reaction IrCp(CO)2* → IrCp(CO)* + CO* on Ir(111) precovered with 5.6 CO per nm², 1.61 nm² cell
functional: r2SCAN+rVV10//rev-vdW-DF2
remark: the same calculation in rev-vdW-DF2 missed its lab check on clean surfaces' barriers
apparent activation barrier, referenced to the gas-phase reactant: -2.87 eV

SiH3CH3* → SiH2CH3* + H* on Co/Si-terminated CoSi(100) with 6.8 preadsorbed CH3 per nm², 1.17 nm² cell
functional: optB88-vdW//rev-vdW-DF2
remark: the same calculation in rev-vdW-DF2 missed its lab check on clean surfaces' barriers; the layer rearranges into a higher form than its reference, and a lower one may exist; any barrier to entering the layer is left out
apparent activation barrier, referenced to the gas-phase reactant: -0.23 eV

surface reaction RhF6_ads → RhF5_ads + F_ads on Rh(111) with 9.9 × 10¹⁴ cm⁻² of preadsorbed Si, 1.01 nm² cell
functional: optB88-vdW//rev-vdW-DF2
remark: the same calculation in rev-vdW-DF2 missed its lab check on clean surfaces' barriers; further bonds break past the saddle
apparent activation barrier, referenced to the gas-phase reactant: -7.52 eV
transition-state energy relative to that on the clean surface, both referenced to the gas phase: -3.51 eV